Computed values

Within HSE06 on r²SCAN geometries, an O vacancy holding one H (charge 0; as H on metal; the missing O was bonded to 2 In and 1 Ga; nearest metals Ga at 1.6 Å, In at 2.3 Å, In at 3.2 Å, Ga at 3.3 Å and In at 3.6 Å) in InGaZnO4 (amorphous, low density, 4.75 g/cm³) (remark: not checked against measurements; a learned potential made the glass; this form is never the stable one in HSE06) is found to have a root-mean-square width of the entire electron spin resonance spectrum arising from indium, gallium and hydrogen hyperfine interactions of 841.3 mT, an rms EPR linewidth ΔB_rms (whole pattern, In, Ga and H hyperfine structure, top-contributing nucleus left out) of 32.5 mT and a participation ratio (PR) of the spin density as a fraction of a roughly 170-atom cell of 0.021. The band of the Si-O stretch of OH bonded to Si (mixed with the motion of the slab's own bonds; bend of OH bonded to Si; the higher in wavenumber of 2 such; 3 modes per cell) at the reacting site after the step O-H* + O-MoCl4* → (O)2MoCl3* + HCl (earlier: MoCl5 binds at O-H and loses Cl as HCl) on amorphous SiO2 with 4.1 OH per nm² (1.5 nm² cell) was studied in r²SCAN+rVV10 (remark: not checked against measurements; one small patch, and a learned potential made the glass; the product may have lower forms), where its per-cell infrared absorption intensity for light polarized normal to the surface equals 11 km/mol.